{"compound": "GaVSe4", "space_group": "Pnc2, #30", "method": "PET-OMAD-S (machine-learned potential)", "lowest Γ-point phonon frequency excluding acoustic modes (imaginary reported as negative) [cm-1]": 39.30}
{"compound": "BaAu2AlSn", "space_group": "P4/nmm, #129", "system": "external pressure of 0.5 GPa", "method": "PET-MAD-S 1.6 (machine-learned potential)", "volume [Å^3/atom]": 24}
{"compound": "LuGaB2O6", "space_group": "R-3, #148", "method": "MVS", "hole effective mass m_h* harmonically averaged over directions [m₀]": 1.851}
{"compound": "InAlB2As4", "space_group": "I-42m, #121", "method": "B1WC", "volume [Å^3/atom]": 19}
{"compound": "TiOsFeAl", "space_group": "F-43m, #216", "system": "+2.4% isotropic strain within the (001) plane", "method": "HSE", "density of states N(E) averaged over approximately E_F ± 0.2 eV [states/eV per atom]": 0.314, "spin polarization around the Fermi energy [%]": 25.74, "largest atomic spin magnetic moment [μB]": 3.133}
{"compound": "Sr2CrF6", "space_group": "Cmce, #64", "method": "SevenNet-0 (machine-learned potential)", "remark": "without LO-TO splitting", "highest optical phonon frequency at Γ [cm-1]": 424}
{"compound": "Cs4Pd2Te3Se", "space_group": "C2/m, #12", "system": "Cm-type order, 0% pairs of dissimilar atoms", "method": "GGA-PBEsol", "bulk elastic modulus [GPa]": 24}
{"compound": "Ba2BiTaO6", "space_group": "C2/m, #12", "system": "+3% isotropic strain within the (010) plane", "method": "GLLB-SC", "m_e* [m₀]": 0.61}
{"compound": "MoRu2Ni", "space_group": "P4/mmm, #123", "system": "fixed NbRu2Ni cell", "method": "r²SCAN", "magnetization M [Bohr magnetons per atom]": 0.0}
{"compound": "NiAs-type IrSn", "space_group": "P63/mmc", "method": "OFR2", "ΔH_f [eV/atom]": -0.3}
{"compound": "W2S2TeSe", "space_group": "Imm2, #44", "method": "r²SCAN", "ΔH_f [eV/atom]": -0.5}
{"compound": "C4H5NO4S", "space_group": "P-1, #2", "system": "-1% isotropic strain within the (100) plane", "method": "r²SCAN+D3(BJ)", "remark": "doubtful", "hole effective mass m_h* harmonically averaged over directions [m₀]": 6.785}
{"compound": "Sc2O3", "space_group": "Pbca, #61", "system": "+2.4% isotropic strain within the (100) plane", "method": "HSE", "m_e* [m₀]": 2.36}
{"compound": "Fe6Co2MnNi", "space_group": "I4mm, #107", "system": "I4mm-type order, 71% pairs of dissimilar atoms", "method": "PET-OMat-S (machine-learned potential)", "bulk elastic modulus [GPa]": 173}
{"compound": "MgCl2", "system": "two-dimensional structure, biaxial strain ε_∥ = -0.5%", "method": "evGW0@r²SCAN", "remark": "doubtful", "theoretical energy band gap [eV]": 10.3}
{"compound": "CsAgF4", "space_group": "P4/mmm, #123", "method": "GGA-PBEsol", "volume [Å^3/atom]": 18}